First-principles data

compound & symmetry & system & functional & remark & substitutional energy [eV] \\
\hline
PtSi₂ & Fm-3m & zinc on the platinum site, 1 in every 16 substituted & OFR2 & doubtful: it includes the strain energy of another functional's geometry & 3.41 \\
Pb₆SSe₂Te₃ & P3m1 & gallium on the lead site (site 1 of 6), 1 in every 18 substituted & hybrid DFT (HSE06) & doubtful: it includes the strain energy of another functional's geometry & 1.24 \\
Al₅GaN₃P₃ & P3m1 & tellurium on the phosphorus site (next to 4 Al), 1 in every 12 substituted & SOGGA11 & doubtful & 1.61 \\
Ni2In3 & P-3m1 & Ta substituting for In (6-fold site), 1 in 18 & optB88-vdW & doubtful: it includes the strain energy of another functional's geometry & 0.74 \\